Simulation summary

At the LAK on r²SCAN geometries level, an O atom (bonded to 3 Ga; 2.11 Å from the defect) at interstitial H (charge +1; as a hydroxyl; nearest metals Ga at 2.4 Å, Ga at 2.5 Å, Ga at 2.7 Å, Ga at 3.0 Å and Ga at 3.5 Å) in Ga2O3 in the amorphous phase (remark: such values missed their lab check; a learned potential made the glass; includes a lasting rearrangement of the glass) shows a ¹⁷O quadrupolar coupling constant C_Q of -3.84 MHz.
At the optB88-vdW//rev-vdW-DF2 level, AlH(CH3)2* dissociation to Al(CH3)2* and H* on the Al/Co-terminated CoAl(110) surface at a preadsorbed Cl coverage of 6.6 nm⁻² (lateral cell area: 0.91 nm²) (remark: this method puts whole depositions too far uphill) shows a ΔE_rxn (species adsorbed separately) of -0.31 eV.